First-principles data

PBEsol on rescaled r²SCAN geometries predicts that C at an interstitial site (C_i) in TaN (P-62m, No. 189) (C takes a site of N and pushes that atom out, under 1 bar each of CH4 and H2, if no compound forms) (remark: not checked against measurements; the lowest interstitial has a host atom off its site, which may take a high barrier to reach; in the undisturbed crystal it would dissolve less, bind to vacancies much more strongly and perhaps move faster) has a common logarithm of the equilibrium C-to-host atom ratio in solid solution at 100 °C of -34.8, a common logarithm of the equilibrium C-to-host atom ratio in solid solution at 400 °C of -16.8 and a common logarithm of the equilibrium C-to-host atom ratio in solid solution at 800 °C of -8.2.

DFT (r2SCAN) predicts that Os on Ti's site in Ti5Si3 (P63/mcm) (the lowest of the inequivalent sites, rich limits set by the pure elements or spontaneous vacancies, ignoring other compounds) (remark: not checked against measurements) has an Os impurity formation energy in the Ti-rich limit, referenced to bulk Os of 0.16 eV and an Os impurity formation energy in the Si-rich limit, referenced to bulk Os of -1.14 eV.

ωB97M-V//ωB97X-D3(BJ) predicts that the vapor-phase conversion of SiHCl(CH3)2 and BH3 into SiH2ClCH3 and BH2CH3 by exchange of ligands (remark: not checked against measurements) has an enthalpy barrier at 298 K with respect to the free reactants on the singlet potential energy surface of 51.2 kJ mol⁻¹.

optB88-vdW//rev-vdW-DF2 gives CH3 adsorbed on Ir(111) precovered with 7.8 CO per nm² (1.03 nm² cell) (remark: the same calculation in rev-vdW-DF2 missed its lab check on clean surfaces; the layer rearranges into a higher form than its reference, and a lower one may exist) an adsorption energy E_ads (negative = bound) of -1.76 eV and a change in adsorbate binding energy from the clean surface (positive = weakened, negative = strengthened) of 0.43 eV.

r²SCAN on HSE06 geometries predicts that a pair made of N replacing O and Sn replacing Hf (N_O–Sn_Hf) in baddeleyite-type HfO2 (charge +2, spin 1/2, on the O site with 3 Hf at a mean 2.08 Å, about C1 symmetry, nucleus: O with 3 Hf at 2.05 to 2.15 Å, 2.6 Å from the atom with the most spin) (remark: the sign means little, as η is near 1) has a ¹⁷O C_Q of 0.62 MHz.

ωB97M-V//r²SCAN+rVV10 gives the ligand transfer F* + SOCl2 → Cl* + SOFCl, which hands Cl to a top In atom (originally bonded to 3 O and 3 F) on fluorinated bixbyite In2O3(111) with 3.4 F/nm² (1.78 nm² cell) (remark: r2SCAN+rVV10 missed its lab check on barriers; a higher saddle may lie on the way; the barrier may be largely the molecule's release from another site; the reagent may bind far more strongly at the surface's O) an intrinsic barrier from the adsorbed state of 1.41 eV.

r²SCAN on HSE06 geometries predicts that a pair made of Li replacing Ga and Sc replacing Ga (Li_Ga–Sc_Ga) in wurtzite GaN (charge 0, spin 1, about Cs symmetry, nucleus: Ga with 4 N at 1.93 to 1.94 Å, 1.94 Å from the atom with the most spin, mean of 2 alike) has a nuclear quadrupole coupling constant (NQCC) of gallium-69 of 11.3 MHz and a ∫(ρ↑ − ρ↓) dV over the atom's Voronoi cell of -0.007 electrons.

DFT (r2SCAN) gives a pair made of B replacing Mg and Sc replacing Mg (B_Mg–Sc_Mg) in periclase (MgO) (charge 0) (remark: such values missed their lab check, which had only other elements) a Mg 2p BE(defective) − BE(pristine), initial state only, single atom, higher-valued of 2 kinds of site at 3.7 Å from the defect centre of 0.02 eV.

B2GP-PLYP-D3(BJ)//ωB97X-D3(BJ) gives the gas-phase dissociative electron attachment e⁻ + ScCl2(NEt2) → ScCl2⁻ + NEt2 (remark: not checked against measurements) a 0 K thermochemical threshold energy of 2.52 eV.

ωB97X-D3(BJ) gives gaseous GeH3SiHF2 a dipole moment μ of 1.62 D.

PBEsol ΔSCF on r²SCAN+rVV10 geometries predicts that a C atom (bonded to 3 H and C; C-C 1.53 Å; one of 3 alike) of intact adsorbed Hf(NEtMe)4 on Mo(110), with half a layer of O in threefold hollows (2×1) (coverage 0.55 per nm²) (remark: not checked against measurements; at best metastable, as a reacted form is lower) has a core-level C 1s binding-energy shift (relative to C bonded to 3 H and C in gaseous Hf(NEtMe)4, after adding the adsorbate-free surface's work function) of -0.36 eV.

collision-limit rate theory on r²SCAN-D4//ωB97X-D3(BJ) gives the protonolysis reaction ScCl3(g) + HBr(g) → ScBrCl2(g) + HCl(g) (remark: the same calculation in ωB97M-V missed its lab check on rates; no saddle was found, and the real rate may be far lower) a log10 k_∞ at 100 °C (upper limit, k_∞ in cm³ molecule⁻¹ s⁻¹) of -9.6, a log10 k_∞ at 200 °C (upper limit, k_∞ in cm³ molecule⁻¹ s⁻¹) of -9.6, a log10 k_∞ at 300 °C (upper limit, k_∞ in cm³ molecule⁻¹ s⁻¹) of -9.5 and a log10 k_∞ at 400 °C (upper limit, k_∞ in cm³ molecule⁻¹ s⁻¹) of -9.5.

optB88-vdW//rev-vdW-DF2 gives the reaction C2H2* → 2 CH* on Si-terminated ZrSi2(021) (axes c < a < b) (remark: not checked against measurements) a reaction energy with each species adsorbed separately of -0.56 eV.

LAK on r²SCAN geometries predicts that an O atom (bonded to 2 In and 1 Ga; 3.98 Å from the defect) at an O vacancy holding one H (charge -1; as H on metal; the missing O was bonded to 3 In and 1 Ga; nearest metals Ga at 1.8 Å, In at 2.2 Å, In at 2.4 Å, In at 2.5 Å and Ga at 3.4 Å) in amorphous mixed oxide of indium, gallium and zinc in the atomic proportions 2:1:2 (remark: such values missed their lab check; a learned potential made the glass; it may ionize in a larger cell; metals trap two of the electrons, and in HSE06 such forms are almost never as stable as charge +1) has an oxygen-17 quadrupolar coupling C_Q of 5.57 MHz.

DFT (r2SCAN) predicts that vacancy-mediated migration of Hf in RuTi (Pm-3m, No. 221) (on Ti's site, paired with a vacancy of Ti) (remark: not checked against measurements; activation energies built on it missed their lab check) has a 3D migration barrier of 2.80 eV and an energy of the highest solute–vacancy exchange transition state above the lowest-energy solute–vacancy pair of 2.80 eV.

DD-RSH-CAM gives N at an interstitial site (N_i) in Zn2SnO4 (P4_122, No. 91) (remark: a lower state may be missing; a further charge may be stable; this method missed its lab check) a most positive thermodynamically stable charge state of 3 e.